{"formula": "Pt7RhO15F", "sg": "P31", "case": "(10-11) surface", "xc": "r²SCAN", "remark": "may be polar", "E_surf [J/m2]": 1.5}
{"formula": "LiCuZn4Al2O8", "sg": "Pm", "case": "(210) surface", "xc": "r²SCAN", "E_surf [J/m2]": 1.0}
{"formula": "BaCu2Se2", "sg": "Pnma", "case": "(201) surface plane", "xc": "r²SCAN", "E_surf [J/m2]": 0.5}
{"formula": "Ca3ScAlSiS8", "sg": "P2_1/c", "case": "(10-1) surface plane", "xc": "r²SCAN", "remark": "perhaps lowered by a distortion", "E_surf [J/m2]": 0.5}
{"formula": "BaIrAs2", "sg": "C2/m", "case": "(001) surface plane", "xc": "r²SCAN", "E_surf [J/m2]": 0.7}
{"formula": "InBi", "sg": "P4/nmm", "case": "(102) surface plane", "xc": "rev-vdW-DF2", "E_surf [J/m2]": 0.4}
{"formula": "Ti2GaN", "sg": "P6_3/mmc", "case": "(20-21) surface plane", "xc": "r²SCAN", "E_surf [J/m2]": 1.9}
{"formula": "PrOs2", "sg": "Ama2", "case": "(010) surface plane", "xc": "r²SCAN+rVV10", "E_surf [J/m2]": 2.0}